Simulation summary

With harmonic transition-state theory on r2SCAN+rVV10//rev-vdW-DF2, we obtain for the dissociation of adsorbed Mo(N(CH$_3$)$_2$)4 into adsorbed Mo(N(CH$_3$)$_2$)3 and N(CH$_3$)$_2$ on Si-terminated Mo$_3$Si(110) (remark: the same calculation in rev-vdW-DF2 missed its lab check on barriers; an adsorbed state has a lower form, perhaps behind a barrier; no saddle was found on the path) a log10 k$_{fwd}$ (s⁻¹) at 200 °C of 10.8, a log10 k$_{fwd}$ (s⁻¹) at 300 °C of 11.2 and a log10 k$_{fwd}$ (s⁻¹) at 400 °C of 11.6.

With rev-vdW-DF2//r2SCAN+rVV10, we obtain for the reaction OH(surface) + 1/2 F2(g) → F(surface) + 1/2 O2(g) + 1/2 H2(g) on hydroxylated β-Ga$_2$O$_3$(010) (terminal OH: 5.8 nm⁻², bridging OH: 5.8 nm⁻²) after 5.8 OH → F substitutions per nm² (surface area of 1.37 nm² per cell) (remark: not checked against measurements) a cumulative average reaction energy up to this coverage, starting from zero of -0.55 eV.

With HSE06, we obtain for substitutional F_O in the a-Al$_2$O$_3$-based stack between TaN(001) electrodes, O excess 4.8 nm⁻² (mixed Al/Ta site (2 Al, 1 Ta), 2.1 Å from the electrode's outermost plane at interface 1, 8.0×10¹³ cm⁻²) (remark: one site in one model) a number of electrons the electrode gains from the defect, from Bader analysis of 0.43 and a Bader partial charge of F of -0.89 e.

Calculations on an O atom (bonded to 3 In; 3.77 Å from the defect) at an O vacancy (charge +2; the missing O was bonded to 2 Ga and 3 Zn; nearest metals Zn at 2.1 Å, Ga at 2.2 Å, Zn at 2.4 Å, Zn at 2.4 Å and Ga at 2.8 Å) in amorphous InGaZnO4 of low density (5.53 g/cm³) with LAK on r2SCAN geometries (remark: such values missed their lab check; a learned potential made the glass; includes a lasting rearrangement of the glass) yield a C_Q (e²qQ/h) of ¹⁷O of 3.96 MHz.

Calculations on (0001)-oriented wurtzite AlN between shorted (111)-oriented silver electrodes (8 cation layers thick, fcc Ag strained to match the film, abrupt interfaces, single domain) with RPBE on r2SCAN+rVV10 geometries (remark: the same calculation in r2SCAN+rVV10 missed its lab check; the electrode is strained by up to 5.3%; an electrode reconstructed; includes any change in the interface's bonding) yield a change in electron barrier height on polarisation reversal (pointing away from the electrode minus towards it) of 1.19 eV.

With HSE06 on r2SCAN geometries, we obtain for an O atom (bonded to 2 In and 1 Ga; 3.03 Å from the defect) at an O vacancy holding one H (charge +1; as H on metal; the missing O was bonded to 2 In and 1 Ga; nearest metals Ga at 1.8 Å, In at 2.2 Å, In at 2.4 Å, Ga at 3.4 Å and Zn at 3.5 Å) in amorphous In-Ga-Zn oxide (In:Ga:Zn = 3:1:2) (remark: such values missed their lab check; a learned potential made the glass) a C_Q (e²qQ/h) of ¹⁷O of 5.33 MHz.

Calculations on AlMe2Cl adsorbed on Si(100)-(2×1), with one Br on each dimer atom (coverage 0.85 per nm², intact) with r2SCAN+rVV10 (remark: at best metastable, as a reacted form is lower in r2SCAN+rVV10) yield a q$_{ads}$ (Bader, net) of 0.00 e and an adsorption-induced vacuum level shift of 0.22 eV.

With r2SCAN on r2SCAN+rVV10 geometries, we obtain for the reaction Ta-O + HF → Ta-F + H-O of one molecule with one Ta-O bond in amorphous Ta2O5 (at one 1.84 Å bond picked as typical, with the attacked Ta bonded to 6 O, and the leaving O to 2 Ta at an angle of 145° to the bond) (remark: barely checked against measurements; a learned potential made the glass; other bonds change too; probably about 0.2 eV too low, to judge by coupled cluster on molecules; the search is unsure in glasses with a metal; the attacked bond doesn't fully break; a higher saddle may lie on the way) an energy of the transition state with respect to the separated reactants (free molecule and glass) of 1.52 eV and an activation energy E$_a$ from the lowest-energy pre-reaction state at the bond of 1.46 eV.